Simulation summary

When the (100) surface of Zr3Al2 (P42/mnm) (15.2 Å film) is calculated with hybrid DFT (HSE06), the density of states within about 0.2 eV of the Fermi level is 0.840 states/eV per atom. We ran hybrid DFT (HSE06) on the Ca3Mg4La(110) surface (P4/mmm) (13.8 Å slab) (remark: doubtful) and found that its density of states within about 0.2 eV of the Fermi level is 0.826 states/eV per atom. When the CaIr2GaSi(100) surface (P4/nmm) (6.2 Å slab) is calculated with DFT (LDA), the density of states within about 0.2 eV of the Fermi level is 0.418 states/eV per atom. We ran DFT (r2SCAN) on a (010) film of Ca3Pd (about 10 Å thick) and found that its density of states within about 0.2 eV of the Fermi level is 0.638 states/eV per atom. When TaRh3 (P63/mmc) is calculated with optB88-vdW, the density of states within about 0.2 eV of the Fermi level is 0.636 states/eV per atom. We ran hybrid DFT (HSE06) on SrAu2Zn2 (I4/mmm) and found that its density of states within about 0.2 eV of the Fermi level is 0.366 states/eV per atom. When MnRhNiAl (F-43m) is calculated with vdW-DF-cx, the density of states within about 0.2 eV of the Fermi level is 0.598 states/eV per atom, the mean Fermi velocity is 3.876 10⁵ m/s, the spin polarisation near the Fermi level is -23.95 % and the largest spin moment on one atom is 3.507 μB. We ran DFT (r2SCAN) on the (010) surface of Ba2CuZn (Amm2) (14.0 Å film) and found that its density of states within about 0.2 eV of the Fermi level is 0.812 states/eV per atom.